MoRuAl₄ (010) surface (#65), 4.2 Å film by PET-OMAD-S (machine-learned potential) => surface formation energy 1.42 J/m²
Hf₅MnSb₂ (101) surface (#140), 12.2 Å film by r2SCAN meta-GGA (remark: doubtful: it includes the strain energy of another functional's geometry) => surface formation energy 1.70 J/m²